First-principles data

Q: What does r2SCAN+rVV10 give for the reaction GeH3SiH3(g) → GeH3* + SiH3* (dissociative adsorption) at neighbouring atoms of two dimers in one row (bare Si and bare Si) on H/Si(001)-(2×1), H-covered everywhere but the reaction site (2.36 nm² surface cell)?
A: The transition-state interatomic distance of the Ge–Si bond made in the reaction is 3.06 Å, the transition-state interatomic distance of the Si–Si bond made in the reaction is 2.65 Å, the TS bond length of the Ge–Si bond that is cleaved is 2.44 Å and the lower bound on the TS imaginary frequency is 139 1/cm.